HfF4(100) with a single HfF4 unit added, reaction Hf* + F* + Si(CH3)3(OCH3)(g) → Hf(OCH3)* + SiF(CH3)3(g) at the added Hf atom (originally bonded to 6 F), 1.52 nm² surface cell by r²SCAN+rVV10 (remark: not checked against measurements) => reaction energy of the ligand's uptake -0.57 eV
planar-constrained hexagonal h-AlN with 8.33% of the cations replaced by Zn and 8.33% by Sn, stress-free, Al40Zn4Sn4N48 SQS supercell, one configuration by r²SCAN+rVV10 (remark: not checked against measurements) => a-axis lattice constant 3.325 Å, unit-cell dimension along the c axis 4.286 Å
ferroelectric Pca2_1 Hf0.5Zr0.5O2(001) film sandwiched between Cu(111) electrodes under short-circuit conditions, 8 cation planes thick, ordered alloy, fcc Cu strained to fit the film, abrupt single-domain model, polarization counted from cubic fluorite, polarized from bottom to top, with one O moved from the film's outermost layer into the electrode at the top interface, one per 79 Å², neutral cell by RPBE on r²SCAN+rVV10 geometries (remark: the same calculation in r2SCAN+rVV10 missed its lab check) => energy cost of moving the O atom from the film into the electrode 4.14 eV
the reaction SiClF3* → SiF3* + Cl* on Si-terminated HfSi(210) (axes b < c < a) by harmonic transition-state theory on RPBE//rev-vdW-DF2 (remark: the reactant is unbound in this method, so this means little) => log10 of the rate constant of the forward reaction in s⁻¹ at 200 °C 8.1, log10 of the rate constant of the forward reaction in s⁻¹ at 300 °C 8.8, log10 of the rate constant of the forward reaction in s⁻¹ at 400 °C 9.3